Calculated properties

Crystal & Space group & Case & Method & Remark & Result \\
\hline
vanadium trialuminide & I4/mmm, No. 139 & interstitial oxygen, Strukturbericht D0_22 & r2SCAN & - & relaxation volume in a 256-site supercell 7.4 Å3; nearest defect atom–Al distance 1.96 angstrom \\
the gas-phase dissociation GeH2(CF3)⁺ → GeH2⁺ (as loosely held pieces) + CF3 & - & - & ωB97M-V//ωB97X-D3(BJ) & not checked against measurements & ΔE$_{diss}$(0 K) 2.46 eV \\
fcc Al(100) with one adsorbed Cl atom per cell & - & 128 Å² surface cell & PBEsol + Boltzmann transport & the same calculation in r2SCAN missed its lab check & 1 − p, with p the Fuchs specularity parameter (0 for specular reflection) 0.130; thickness-normalised excess resistivity Δρ·d for one surface of a thick film 1.37 μΩ cm nm; diffuse electron scattering cross section per defect 7.5 Å²; increase in ρt over the clean surface, normalized to 1 defect per nm² 0.80 μΩ cm nm \\
an isolated pair of neutral Ne and P atoms & - & lowest electronic state found, spin-unrestricted & scalar-relativistic r2SCAN & - & net number of unpaired electrons at 0.1 Å 1; net number of unpaired electrons at 0.125 Å 1; net number of unpaired electrons at 0.15 Å 1; net number of unpaired electrons at 0.2 Å 1; net number of unpaired electrons at 0.25 Å 1; net number of unpaired electrons at 0.3 Å 1 \\
(0001)-oriented wurtzite AlN between shorted (110)-oriented tungsten electrodes & - & sharp-interface monodomain model, 6 cation planes, W (bcc, Im-3m) strained to the film's in-plane cell & r2SCAN+rVV10 & not checked against measurements; the film is so thin that its interfaces distort its middle & fraction of the bulk out-of-plane polarization retained at the center of the film 102 % \\
gaseous ZnMe(nBu)⁺ & - & doublet, cation of: butyl(methyl)zinc & ωB97X-D3(BJ) & - & q$_{Hirshfeld}$(Zn) 0.58 e; methyl ligand charge (Hirshfeld) -0.03 e; Hirshfeld charge on the butyl ligand 0.45 e; Hirshfeld spin density on Zn 0.12; Hirshfeld spin population on the methyl ligand 0.15; Hirshfeld spin population on the butyl ligand 0.73 \\
InGaZnO$_{4}$ (amorphous, low density, 5.53 g/cm³) & - & Ga atom (bonded to 4 O at 1.84 to 1.97 Å), quenched structure 5, no defects & r2SCAN & such values missed their lab check; a learned potential made the glass & ⁷¹Ga NMR quadrupolar coupling parameter C_Q -23.5 MHz; electric field gradient asymmetry parameter 0.80 \\
BaPd2As2 & I4/mmm & r2SCAN structure & LAK & - & average carrier speed at the Fermi level 6.67 ×10⁵ m/s \\
neutral Mg atom interacting with a neutral In atom in vacuum & - & zero of energy at infinitely separated atoms, lowest electronic state obtained & scalar-relativistic ωB97M-V & not checked against measurements & pair interaction energy at an interatomic distance of 0.5 Å 1126.9 eV; pair interaction energy at an interatomic distance of 0.6 Å 645.6 eV; pair interaction energy at an interatomic distance of 0.7 Å 397.6 eV; pair interaction energy at an interatomic distance of 0.8 Å 257.4 eV; pair interaction energy at an interatomic distance of 0.9 Å 164.9 eV; pair interaction energy at an interatomic distance of 1 Å 104.3 eV \\
flat (110) face of OsAl in the CsCl structure, with no adatoms or overlayer & - & simulation cell covering 102 Å² of surface & PBEsol+SOC + Boltzmann transport & the same calculation in r2SCAN missed its lab check on pure metals; the bare face reconstructs in this cell & 1 − p, with p the Fuchs specularity parameter (0 for specular reflection) 0.474; thickness-normalized surface resistivity contribution, Δρ·t per surface, thick film, current-direction average 5.51 μΩ cm nm; (ρ$_{film}$ − ρ$_{0}$)·t/2 for a thick film with two identical surfaces, j ∥ [001] 2.56 μΩ cm nm; (ρ$_{film}$ − ρ$_{0}$)·t/2 for a thick film with two identical surfaces, j ∥ [1$\bar{1}$0] 8.44 μΩ cm nm; diffuse scattering fraction 1 - p before relaxation (0 for specular scattering) 0.408; surface-scattering contribution to the resistivity–thickness product per surface, thick-film limit, for fully diffuse scattering (p = 0) 11.63 μΩ cm nm \\
amorphous Al$_{2}$O$_{3}$ sandwiched between TiN(001) electrodes with 5.2 additional O atoms/nm² & - & O atom (bonded to 2 Al at 1.73 to 1.75 Å with an angle of 145°; 4.1 Å into the amorphous Al2O3 from the electrode's outer plane) in a stack & r2SCAN ΔSCF & atoms' shifts narrowly missed their lab check; one small model of the interface; the stack has a lower, rebuilt form; the shift's zero is unsure by a few tenths of an eV & O 1s core-electron binding energy shift (ΔCEBE), zeroed at the mean for amorphous Al$_{2}$O$_{3}$ lying 3 to 5.5 Å from the metal -1.10 eV \\
N vacancy close to the Si(001)/Si$_{2}$N$_{2}$O interface & - & 3-coordinated site (all Si) in amorphous Si$_{2}$N$_{2}$O, 1.7 Å away from interface 2 & TASK & one site in one model; one charge is only metastable; the same calculation in HSE06 missed its lab check & (0/-1) charge transition level above the Si VBM 1.10 eV \\
W(110)/amorphous HfO$_{2}$/W(110) stack & - & O atom (bonded to 2 Hf at 2.03 to 2.16 Å and 2 W at 2.17 Å; 1.6 Å into the amorphous HfO2 from the electrode's outer plane) in a stack & r2SCAN ΔSCF & atoms' shifts narrowly missed their lab check; one small model of the interface; the stack has a lower, rebuilt form; the shift's zero is unsure by a few tenths of an eV & O 1s core-electron binding energy shift (ΔCEBE), zeroed at the mean for amorphous HfO$_{2}$ lying 3 to 5.5 Å from the metal 0.13 eV \\
hydroxylated monoclinic HfO2(-111), with 2.3 terminal OH and 2.3 bridging OH per nm² & - & surface Hf atom (bonded to 7 O; 1.5 Å below the adsorbate-free surface's top heavy atom) beside intact adsorbed O3, coverage 0.76 per nm² & PBEsol ΔSCF on r2SCAN+rVV10 geometries & its lab check passed, but had no case like this; its calibration, in a metal, may not carry over; less sure for a transition metal in a compound & Hf 4f7/2 binding energy (referenced to the vacuum level of the adsorbate-free surface, calibrated to one measured line) 21.27 eV \\
gas-phase ion-pair formation e⁻ + ZnMe(OSiH3) → ZnMe⁺ + SiH3O⁻ + e⁻ & - & - & CCSD(T)//ωB97X-D3(BJ) & not checked against measurements & thermochemical threshold E$_{th}$(0 K) 8.87 eV \\
gaseous GeS2 & - & name: germanium disulfide & PBE0-D3(BJ)//ωB97X-D3(BJ) & - & vertical ionization energy 9.91 eV \\